According to r2SCAN ΔSCF on r2SCAN+rVV10 geometries, a surface Zr atom (bonded to 6 O, and to N of the adsorbate; 1.1 Å below the adsorbate-free surface's top heavy atom) beside the adsorbed product of the step O-H* + Ta(NtBu)(NEt2)3 → O-Ta(NtBu)(NEt2)2* + HNEt2 on hydroxylated monoclinic ZrO2(-111), with 4.5 bridging OH per nm² (coverage 0.75 per nm²) (remark: its lab check passed, but had no case like this; the product may have lower forms; less sure for a transition metal in a compound) has a Zr 3d5/2 binding energy shift relative to the substrate peak of 0.00 eV, a Zr 3d5/2 XPS shift due to initial-state effects, measured from the substrate's own peak of 0.10 eV and a screening component of the substrate-referenced zirconium 3d5/2 binding-energy shift of -0.10 eV.